Calculated properties

compound	space group	theory	remark	highest optical phonon frequency at Γ [cm^-1]
trigonal Al5GaN4P2	P3m1	PET-OMAD-S (machine-learned potential)	without LO-TO splitting	726